First-principles data

NV⁻ in 3C-SiC with cap Ge+Ge+Ge at (+0.3, +0.3, +2)% strain was studied in VASP (PBE, k-mesh), where its zero-phonon line equals 0.8515 eV and its Stark dipole along z equals 0.860 D.